Calculated properties

We ran BEEF-vdW on rescaled rev-vdW-DF2 geometries on Al/Sc-terminated Al3Sc(111) with one Sc atom 2.6 Å below the surface replaced by Si (remark: the same calculation in rev-vdW-DF2 missed its lab check on pure metals) and found that its Si-for-Sc substitution energy vs. solid silicon and scandium is 2.79 eV and its impurity segregation energy, E(this site) − E(same site type 4.9 Å deep) is -0.35 eV.

When Hf interstitial migration in beta-Si3N4 (path: the lowest for long-range travel along one line, charge +2) is calculated with r2SCAN meta-GGA (remark: the supercell may bias an open shell's anisotropy; not checked against measurements), the biaxial strain sensitivity of the activation energy for migration, (001) plane, tension positive is -64 meV/%, the minimum strain derivative of the migration barrier over orientations, uniaxial stress along [100] (tensile strain positive) is -77 meV/% and the max. dE_m/dε over orientations (uniaxial stress ∥ [100], tensile ε > 0) is 28 meV/%.

When *CH3C(CH2)CH3 → *CH3C(CH2)CH2 + *H over Ru(10-15) is calculated with harmonic transition-state theory on rev-vdW-DF2 (remark: this method missed its lab check on barriers), the log10 kf(200 °C) in s⁻¹ is 12.2, the log10 kf(300 °C) in s⁻¹ is 12.3, the log10 kf(400 °C) in s⁻¹ is 12.4, the log₁₀(k_−1/s⁻¹), reverse step, per site with θ = 1 for each reacting adsorbate, T = 300 °C is 6.2 and the log10 of the fraction of gas-phase collisions with the surface that lead to reaction at 300 °C is 0.0.

We ran HSE06 on r2SCAN geometries on a Zn atom (bonded to 5 O; 2.15 Å from the defect) at an O vacancy (charge 0; the missing O was bonded to 2 In and 3 Zn; nearest metals Zn at 2.0 Å, In at 2.0 Å, Zn at 2.1 Å, In at 2.2 Å and Zn at 2.5 Å) in In-Zn-O in the amorphous phase (In:Zn at. ratio 1:2) (remark: such values missed their lab check; a learned potential made the glass; it may ionize in a larger cell) and found that its ⁶⁷Zn C_Q is -15.9 MHz.

We ran transition-state theory on ωB97M-V//r2SCAN+rVV10 on tricarbonyl(trimethylenemethane)ruthenium adsorbed on a full inhibitor layer of butyltrihydroxysilane (bound by Si(nBu)(OH)3 + H* → SiC4H11O2* + H2O; 2.8 per nm²), less one molecule per cell, on amorphous SiO2 with 4.1 OH/nm² (1.45 nm² supercell, gas pressure 10 Pa) (remark: not checked against measurements; one patch of a glass that a learned potential made; the slab has a lower form; with estimated vibrations) and found that its log10 of the equilibrium site occupancy (fraction of sites) by the intact molecule at 250 °C, neglecting reactions is -7.6.

We ran RPBE-D3//r2SCAN+rVV10 on iPrOH adsorbed on bare α-MoO3(010) (associative (non-dissociative) adsorption at 0.77 nm⁻²) and found that its adsorption energy, defined as E(adsorbate/surface) − E(surface) − E(free adsorbate) is -0.34 eV.

We ran r2SCAN+rVV10 on the reaction P-O + NH3 → P-NH2 + H-O of one molecule with one P-O bond in phosphosilicate glass with one P to eight Si (modelled as Si32P4O74) (at the bond with the lowest transition state found) (remark: barely checked against measurements; the glass is a bond-switching model; probably about 0.2 eV too low, to judge by coupled cluster on molecules; a higher saddle may lie on the way) and found that its barrier to reaction from the molecule's energetically most favourable state beside the bond is 1.39 eV.

When the reaction SiHF2* → SiHF* + F* on W(110) is calculated with harmonic transition-state theory on optB88-vdW//rev-vdW-DF2 (remark: the same calculation in rev-vdW-DF2 missed its lab check on barriers), the log10 kf(200 °C) in s⁻¹ is 9.5, the log10 kf(300 °C) in s⁻¹ is 10.1, the log10 kf(400 °C) in s⁻¹ is 10.5 and the log₁₀(k_−1/s⁻¹), reverse step, per site with θ = 1 for each reacting adsorbate, T = 300 °C is 8.7.

When magnesium- and tin-codoped wurtzite GaN, with 25% and 25% of cation sites occupied, respectively (relaxed lattice parameters and positions (zero stress), one Ga24Mg12Sn12N48 SQS, no configurational averaging) is calculated with GGA-PBEsol (remark: not checked against measurements; the gap is narrow, which makes responses unsure), the static dielectric constant in the c-plane, strain-clamped is 11.43 and the static dielectric constant parallel to c at constant strain, ε∥^S is 12.96.

When F replacing P (FP) in InP (1×10²⁰ cm⁻³ neutral defects, fluorine relaxed off-site into a vacancy–interstitial-like configuration) is calculated with HSE06 (partly with r2SCAN force constants) + T-matrix and Boltzmann transport (remark: the same calculation in r2SCAN missed its lab check; rough, as an atom is too loosely held to be harmonic), the average inverse phonon lifetime due to defects at 0.5 THz is 0.24 ns⁻¹, the average inverse phonon lifetime due to defects at 1 THz is 7.9 ns⁻¹, the average inverse phonon lifetime due to defects at 1.5 THz is 88 ns⁻¹, the average inverse phonon lifetime due to defects at 2 THz is 60 ns⁻¹ and the average inverse phonon lifetime due to defects at 3 THz is 76 ns⁻¹.

We ran LAK on r2SCAN geometries on an O atom (bonded to 2 Ga and 1 Zn at 1.85 to 1.96 Å) in amorphous In-Ga-Zn oxide (In:Ga:Zn = 1:3:6) (defect-free, quenched sample 3) (remark: such values missed their lab check; a learned potential made the glass) and found that its nuclear quadrupole coupling constant C_Q of ¹⁷O is 4.84 MHz.

When the aqueous cleavage of the Si-O bond of SiH2(SiH3)-OH (a cluster model of silicon) by HF2⁻ (plus 3 explicit H2O, etchant conc. 1 M, proceeding associatively) is calculated with DLPNO-CCSD(T)/CBS//B3LYP-D4 plus ωB97M-V/SMD solvation (remark: this method missed its lab check; the change with temperature is unreliable), the log10 of the reaction rate per bond in 1/s from the Eyring equation at 80 °C with 1 M etchant is 2.2.

When a Ga atom (neighbours O at 1.81, 1.85 and 1.87 Å; H at 1.84 Å; nearest metal Zn at 2.83 Å; 1.79 Å from the defect) at an O vacancy holding one H (charge 0; as H on metal; the missing O was bonded to 2 Ga and 1 Zn; nearest metals Ga at 1.8 Å, Ga at 1.9 Å, Zn at 2.6 Å, Ga at 3.5 Å and Zn at 3.6 Å) in amorphous oxide with a metal composition of In:Ga:Zn = 1:3:2 is calculated with LAK on r2SCAN geometries (remark: a learned potential made the glass; this form is never the stable one in HSE06), the integrated s spin density within the atom's PAW sphere is 0.041 electrons, the spin-up minus spin-down p occupancy of the atom's PAW sphere is 0.046 electrons and the d-orbital spin population in the atom's PAW sphere is 0.009 electrons.

We ran optB88-vdW//r2SCAN+rVV10 on the reaction [C4H10O3P]* + Mo(PhEt)2 → [C4H10O3P]Mo(PhEt)* + PhEt (Mo(PhEt)2 = bis(ethylbenzene)molybdenum) at a full inhibitor layer of butylphosphonic acid (bound by BuPO3H2 + OH* → PC4H10O3* + H2O; 5.4 per nm²) on amorphous Al2O3 with 7.2 OH/nm² (A = 1.11 nm² per cell) (remark: not checked against measurements; crowded by its periodic images; from a constrained structure, not a true saddle; one patch of a glass that a learned potential made; the constraint may raise the top; the reference layer relaxed to a lower form; the slab has a lower form) and found that its activation energy from the adsorbed state is 3.97 eV.

We ran HSE06 on r2SCAN geometries on an H atom (of a hydroxyl; nearest O at 0.970 and 2.39 Å; its O has In at 2.20 Å (which has 5 O), In at 2.27 Å (6 O), In at 2.42 Å (6 O)) at interstitial H (charge +1; as a hydroxyl; nearest metals In at 2.6 Å, In at 2.7 Å, In at 2.7 Å, Zn at 2.8 Å and Ga at 3.2 Å) in amorphous In-Ga-Zn oxide (In:Ga:Zn = 2:1:1) (remark: such values missed their lab check, which had only other elements; a learned potential made the glass) and found that its ²H quadrupole coupling C_Q (eQV_zz/h) is 0.294 MHz and its EFG tensor asymmetry is 0.04.

When the gas-phase ion-pair formation e⁻ + tBuF → CH3CF(CH2)CH3⁺ (rearranged) + H⁻ + e⁻ (parent molecule: tert-butyl fluoride) is calculated with r2SCAN-D4//ωB97X-D3(BJ) (remark: not checked against measurements), the 0 K thermochemical threshold energy is 10.43 eV.